Calculated properties

- M-phase (P21/c) HfO2 (-101) film with 8 layers of metal ions and vacuum on both sides, 4 H2O adsorbed on each surface per 35 Å² cell: r²SCAN+rVV10 (remark: not checked against measurements) surface stress along the cell's 5.18 Å edge (positive if tensile) 0.46 N/m, surface stress perpendicular to the cell's 5.18 Å edge (positive if tensile) -0.07 N/m
- attack of water on silicon (modeled by the Si(SiH3)(OH)2-H cluster), aided by NH3(aq), with rupture of the Si–H bond, with 3 extra explicit water molecules and 1 M etchant, via an associative route other than the lowest route identified: r²SCAN-D4/SMD//B3LYP-D4 (remark: this method missed its lab check) Gibbs energy barrier at 25 °C (largest rise from the reactants or any minimum reached first) 51.8 kJ/mol